AgBPt₂ in R3m
functional: PET-OMat-S (machine-learned potential)
shear modulus (VRH average): 27.41 GPa
Young's modulus E in the Hill approximation: 77.18 GPa
C11: 154.8 GPa
C12: 120.0 GPa
C13: 130.8 GPa
C33: 205.5 GPa

Ca₃PbS₈Sr₃ in R3̄m
functional: HSE
calculated bandgap: 1.05 eV